Simulation summary

When the (100) surface of B19 MoRh (slab: large) is calculated with r2SCAN meta-GGA, the meta-GGA (r2SCAN) adsorption energy for *S is -2.808 eV.

When MgZn3Te4 in I-42m is calculated with r2SCAN meta-GGA, the magnetization M is 0.00 μ_B/atom.

When Gd24ScGa7O48 in Cm is calculated with r2SCAN meta-GGA, the formation energy per atom is -3.39 eV atom⁻¹.

We ran r2SCAN meta-GGA on TaNbO4 in C2/m and found that its formation energy per atom is -2.87 eV atom⁻¹.

When BaLu2O4 in Pnma is calculated with HSE06 hybrid DFT, the calculated direct band gap is 4.71 eV, the crystal density is 8.78 g/cm3 and the ΔE vs. competing phases is 0 meV atom⁻¹.

We ran r2SCAN (on a learned potential's structures, which DFT didn't relax again where its forces were small, with any size correction from that potential's own relaxations) on BaLaAlO4 in P2_12_12_1 and found that its interstitial He migration barrier along the lowest-energy path is 0.76 eV.

When ZrRh in Cmcm is calculated with r2SCAN meta-GGA, the meta-GGA (r2SCAN) adsorption energy for *H is -0.82 eV, the meta-GGA (r2SCAN) adsorption energy for *S is -2.80 eV and the r2SCAN-calculated ΔΔE_ads(H − S) is 1.99 eV.

When MnIr2 in Cm is calculated with r2SCAN meta-GGA, the elongation of the Wulff shape is 1, the flatness of the equilibrium crystal habit is 1.03, the ⟨γ⟩_Wulff is 2.40 J m-2, the 5 nm particle formation energy is -0.011 eV atom⁻¹ and the degree of sphericity of the equilibrium crystal habit is 0.94.